First-principles data

crystal & symmetry & theory & energy released on reaction with solid S (RPA) [eV per S atom] \\
\hline
MoNiSi & Pnma & the RPA on a reaction (on r2SCAN's orbitals) & 1.24 \\